Simulation summary

Compound, System, Theory, Remark, Result
orthorhombic Pmc2₁ MgZnO₂ with Si at 1.3×10²¹ cm⁻³ on 6.25% of Zn sites, "neutral dopants arranged periodically in an ordered alloy, fixed undoped r2SCAN cell, without spin-orbit interaction", TASK on r2SCAN geometries, the same calculation in HSE06 missed its lab check, calculated change in E_g on adding as many electrons to the undoped host in jellium -0.182 eV; increase in the absorption threshold energy on adding the same number of electrons to the undoped host in jellium 1.354 eV; optical effective mass of the undoped host with the same number of electrons added in a jellium background 0.593 m_0; Drude plasma frequency of the pristine host with the same electron concentration and a uniform compensating background 2.48 eV
"Br-doped ZnSe (F-43m, 6.9×10²⁰ cm⁻³, 3.12% of Se sites substituted)", "periodic charge-neutral doping, pristine r2SCAN lattice constants, SOC not included", r²SCAN, the same calculation in HSE06 missed its lab check, calculated change in E_g on adding as many electrons to the undoped host in jellium -0.016 eV